transition-state theory on rev-vdW-DF2//r2SCAN+rVV10 gives the reaction MoO2Cl2 → MoO2Cl* + Cl* at a full inhibitor layer of benzenethiol (bound by PhSH → C6H5S* + ½ H2; 2.8 per nm²) on pristine TiN(100) (at a gas pressure of 10 Pa, in a 1.78 nm² simulation cell) (remark: not checked against measurements; from a constrained structure, not a true saddle; the inhibitors move aside, over an unknown barrier; the product can fall back, so it assumes a further step that takes 1 s; with estimated vibrations) a log10(r_net / s⁻¹) per site at 250 °C, competing reactions neglected of 4.2, a log10(r_net / s⁻¹) per site at 400 °C, competing reactions neglected of 1.7 and a log10(r_net / s⁻¹) per site at 550 °C, competing reactions neglected of -1.1.
transition-state theory on r2SCAN+rVV10 predicts that the reaction MoCl5 → MoCl4* + Cl* at a full inhibitor layer of butanethiol (bound by BuSH + OH* → C4H9S* + H2O; 5.7 per nm²) on wurtzite CoO(0001) with 5.7 bridging OH per nm² (a model of cobalt's native oxide) (1.40 nm² cell, gas at 10 Pa) (remark: not checked against measurements; a higher saddle may lie on the way; a surface atom is drawn up, over an unknown barrier; from a constrained structure, not a true saddle; its electronic state is in doubt; other bonds change too; the product can fall back, so it assumes a further step that takes 1 s; the top may be a constrained point on the way into the layer; with estimated vibrations) has a log10(r_net / s⁻¹) per site at 250 °C, competing reactions neglected of -14.3, a log10(r_net / s⁻¹) per site at 400 °C, competing reactions neglected of -11.2 and a log10(r_net / s⁻¹) per site at 550 °C, competing reactions neglected of -10.7.
transition-state theory on HSE06-D3(BJ)//r2SCAN+rVV10 predicts that the reaction Ru(tmm)(CO)3 → Ru(tmm)(CO)2* + CO (Ru(tmm)(CO)3 = tricarbonyl(trimethylenemethane)ruthenium) at a full inhibitor layer of butylphosphonic acid (bound by BuPO3H2 + H* → PC4H10O3* + H2; 5.1 per nm²), less one molecule per cell, on H-passivated Si(100)-2×1 with each dimer atom bonded to one H (at a gas pressure of 10 Pa, in a 1.18 nm² simulation cell) (remark: not checked against measurements; from a constrained structure, not a true saddle; the final products' energy is unknown; with estimated vibrations) has a log10(r_net / s⁻¹) per site at 150 °C, competing reactions neglected of -69.0, a log10(r_net / s⁻¹) per site at 250 °C, competing reactions neglected of -55.7 and a log10(r_net / s⁻¹) per site at 350 °C, competing reactions neglected of -46.6.
transition-state theory on optB88-vdW//r2SCAN+rVV10 gives the reaction Ru(C6H6)(chd) → Ru(C6H6)* + chd (Ru(C6H6)(chd) = (benzene)(1,3-cyclohexadiene)ruthenium) at a full inhibitor layer of acetic acid (bound by AcOH + OH* → C2H3O2* + H2O; 3.4 per nm²) on amorphous SiO2 with 4.1 OH per nm² (1.45 nm² cell, gas at 10 Pa) (remark: not checked against measurements; from a constrained structure, not a true saddle; one patch of a glass that a learned potential made; the constraint may raise the top; the products lie above the transition state; the separated products may be too high; the slab has a lower form; with estimated vibrations) a log10(r_net / s⁻¹) per site at 150 °C, competing reactions neglected of -24.4, a log10(r_net / s⁻¹) per site at 250 °C, competing reactions neglected of -19.6 and a log10(r_net / s⁻¹) per site at 350 °C, competing reactions neglected of -16.6.
transition-state theory on optB88-vdW//r2SCAN+rVV10 predicts that the reaction Ru(EtCp)(NC4H4) → C11H12NRu* + H* (by C-H scission; Ru(EtCp)(NC4H4) = (ethylcyclopentadienyl)(pyrrolyl)ruthenium) at a full inhibitor layer of bis(dimethylamino)dimethylsilane (bound by SiMe2(NMe2)2 → SiC6H17N2* + ½ H2; 1.9 per nm²) on clean Ru(0001) (at a gas pressure of 10 Pa, in a 1.57 nm² simulation cell) (remark: not checked against measurements; an unconfirmed saddle; assumes that the H is carried off; with estimated vibrations) has a log10(r_net / s⁻¹) per site at 150 °C, competing reactions neglected of -9.2, a log10(r_net / s⁻¹) per site at 250 °C, competing reactions neglected of -7.7 and a log10(r_net / s⁻¹) per site at 350 °C, competing reactions neglected of -6.7.
transition-state theory on r2SCAN+rVV10 predicts that the reaction Ru(PhEt)(Et-chd) → C16H21Ru* + H* (by C-H scission; Ru(PhEt)(Et-chd) = (1-ethyl-1,4-cyclohexadiene)(ethylbenzene)ruthenium) on clean Pt(111) (at a gas pressure of 10 Pa, in a 1.07 nm² simulation cell) (remark: this method missed its lab check on sticking probabilities; assumes that the H is carried off; crowded by its periodic images; its electronic state is in doubt; the adsorbed molecule has a nearly broken bond; with estimated vibrations) has a log10(r_net / s⁻¹) per site at 150 °C, competing reactions neglected of 3.3, a log10(r_net / s⁻¹) per site at 250 °C, competing reactions neglected of 4.1, a log10(r_net / s⁻¹) per site at 350 °C, competing reactions neglected of 4.1 and a log10(r_net / s⁻¹) per site at 450 °C, competing reactions neglected of 4.0.
transition-state theory on r2SCAN+rVV10 gives the reaction AlEt3 → C6H14Al* + H* (by C-H scission; AlEt3 = triethylaluminium) at a full inhibitor layer of butanethiol (bound by BuSH → C4H9S* + ½ H2; 5.9 per nm²) on clean Mo(110) (at a gas pressure of 10 Pa, in a 1.54 nm² simulation cell) (remark: not checked against measurements; a structure isn't fully relaxed; from a constrained structure, not a true saddle; the final products' energy is unknown; the inhibitors move aside, over an unknown barrier; with estimated vibrations) a log10(r_net / s⁻¹) per site at 150 °C, competing reactions neglected of -31.9, a log10(r_net / s⁻¹) per site at 250 °C, competing reactions neglected of -26.4 and a log10(r_net / s⁻¹) per site at 350 °C, competing reactions neglected of -22.6.
transition-state theory on r2SCAN+rVV10 gives the reaction MoCl5 → MoCl4* + Cl* at a full inhibitor layer of hexafluoroacetylacetone (enol) (bound by Hhfac → C5HO2F6* + ½ H2; 2.0 per nm²), less one molecule per cell, on clean W(110) (at a gas pressure of 10 Pa, in a 1.48 nm² simulation cell) (remark: not checked against measurements; from a constrained structure, not a true saddle; with estimated vibrations) a log10(r_net / s⁻¹) per site at 250 °C, competing reactions neglected of 4.1, a log10(r_net / s⁻¹) per site at 400 °C, competing reactions neglected of 3.9 and a log10(r_net / s⁻¹) per site at 550 °C, competing reactions neglected of 3.6.
transition-state theory on rev-vdW-DF2//r2SCAN+rVV10 gives the reaction O-H* + Hf(NEtMe)4 → O-Hf(NEtMe)3* + HNEtMe (Hf(NEtMe)4 = tetrakis(ethylmethylamido)hafnium) at a full inhibitor layer of acetylacetone (enol) (bound by Hacac + OH* → C5H7O2* + H2O; 3.3 per nm²), less one molecule per cell, on a-HfO2 with a surface OH coverage of 6.7 per nm² (at a gas pressure of 10 Pa, in a 1.19 nm² simulation cell) (remark: not checked against measurements; crowded by its periodic images; one patch of a glass that a learned potential made; with estimated vibrations) a log10(r_net / s⁻¹) per site at 150 °C, competing reactions neglected of -23.4, a log10(r_net / s⁻¹) per site at 250 °C, competing reactions neglected of -20.6 and a log10(r_net / s⁻¹) per site at 350 °C, competing reactions neglected of -18.7.
transition-state theory on HSE06-D3(BJ)//r2SCAN+rVV10 predicts that the reaction [C2F3O2]* + HfCl4 → Cl* + [C2F3O2]HfCl3 at a full inhibitor layer of CF3COOH (bound by CF3COOH + NH2* → C2O2F3* + NH3; 3.4 per nm²) on amorphous Si3N4 film surface with NH2 and NH site densities of 4.3 and 4.3 nm⁻², respectively (at a gas pressure of 10 Pa, in a 1.16 nm² simulation cell) (remark: not checked against measurements; its edge-sharing tetrahedra may be unusually reactive; one patch of a glass that a learned potential made; the slab has a lower form; with estimated vibrations) has a log10(r_net / s⁻¹) per site at 150 °C, competing reactions neglected of -13.9, a log10(r_net / s⁻¹) per site at 250 °C, competing reactions neglected of -11.6 and a log10(r_net / s⁻¹) per site at 350 °C, competing reactions neglected of -10.0.
transition-state theory on r2SCAN+rVV10 predicts that the reaction [C2H3O2]* + AlMe3 → Me* + [C2H3O2]AlMe2* (AlMe3 = trimethylaluminium) at a full inhibitor layer of acetic acid (bound by AcOH → C2H3O2* + ½ H2; 6.7 per nm²) on clean Cu(111) (at a gas pressure of 10 Pa, in a 1.48 nm² simulation cell) (remark: not checked against measurements; from a constrained structure, not a true saddle; the product can fall back, so it assumes a further step that takes 1 s; the top may be a constrained point on the way into the layer; with estimated vibrations) has a log10(r_net / s⁻¹) per site at 150 °C, competing reactions neglected of 1.4, a log10(r_net / s⁻¹) per site at 250 °C, competing reactions neglected of 1.1 and a log10(r_net / s⁻¹) per site at 350 °C, competing reactions neglected of 0.3.
transition-state theory on r2SCAN+rVV10 gives the reaction O-H* + MoOCl4 → O-MoOCl3* + HCl at a full inhibitor layer of ethanol (bound by EtOH + OH* → C2H5O* + H2O; 5.4 per nm²), less one molecule per cell, on a-Al2O3 with a surface OH coverage of 7.2 per nm² (at a gas pressure of 10 Pa, in a 1.11 nm² simulation cell) (remark: not checked against measurements; from a constrained structure, not a true saddle; one patch of a glass that a learned potential made; the slab has a lower form; with estimated vibrations) a log10(r_net / s⁻¹) per site at 250 °C, competing reactions neglected of -10.7, a log10(r_net / s⁻¹) per site at 400 °C, competing reactions neglected of -8.4 and a log10(r_net / s⁻¹) per site at 550 °C, competing reactions neglected of -7.0.
transition-state theory on r2SCAN+rVV10 predicts that the reaction O-H* + Ru(EtCp)(dmpd) → O-Ru(dmpd)* + EtCpH (Ru(EtCp)(dmpd) = (2,4-dimethylpentadienyl)(ethylcyclopentadienyl)ruthenium) on a-TiO2 with a surface OH coverage of 4.1 per nm² (at a gas pressure of 10 Pa, in a 1.46 nm² simulation cell) (remark: this method missed its lab check on sticking probabilities; one patch of a glass that a learned potential made; the product can fall back, so it assumes a further step that takes 1 s; with estimated vibrations) has a log10(r_net / s⁻¹) per site at 150 °C, competing reactions neglected of -11.0, a log10(r_net / s⁻¹) per site at 250 °C, competing reactions neglected of -10.0, a log10(r_net / s⁻¹) per site at 350 °C, competing reactions neglected of -8.5 and a log10(r_net / s⁻¹) per site at 450 °C, competing reactions neglected of -7.3.